DFT results

Formula & Space group & Method & Atomisation energy per atom [eV atom⁻¹] & lab value \\
\hline
AgBS2 & I-42d & AFQMC & 4.096 & - \\
In$_2$Al$_2$As$_3$P & #38 & AFQMC & 3.570 & - \\
AlSiO$_3$ & #162 & AFQMC & 6.313 & - \\
TeAsBr & #156 & AFQMC & 2.485 & - \\
CaO & #194 & AFQMC & 5.360 & CaO (Fm-3m): cohesive energy = 258 kcal/mol (298 K) \\
zinc-blende MgSe & F-43m & AFQMC & 3.588 & MgSe (phase not stated): cohesive energy = 662 kJ/mol, or 3.43 eV per atom (heats of formation) \\
Na$_2$CN$_2$ & #12 & AFQMC & 4.425 & - \\
LiC$_2$N$_2$Br & #12 & AFQMC & 4.511 & - \\
MgZnSSe & #25 & AFQMC & 3.375 & - \\
SrCa$_2$P$_2$ & #164 & AFQMC & 3.729 & - \\
CaAl2Te4 & I422 & AFQMC & 3.556 & - \\
Ca$_2$SF$_2$ & #139 & AFQMC & 5.098 & - \\
Mg3NBi & Pm-3m & AFQMC & 3.102 & - \\
rhombohedral MoS$_2$ & - & AFQMC & 5.292 & MoS2 (molybdenite-2H, P63/mmc): cohesive energy = 1488.1 kJ/mol, or 5.1411 eV per atom (298 K, enthalpy of atomisation from thermochemical data) \\